| Crystal | Symmetry | Functional | Shortest distance between two atoms [Å] |
|---|---|---|---|
| La$_{6}$BiSe$_{5}$ | C2/m | DFT (r2SCAN) | 3.001 |
| B-Ta$_{2}$O$_{5}$ | - | DFT (PBEsol) | 1.848 |